## CO2 in P42/mnm
PBEsol+D3(BJ) results
bulk modulus: 6 GPa
expt.: CO2 (Pa-3): bulk modulus 6.35 GPa (150 K, adiabatic)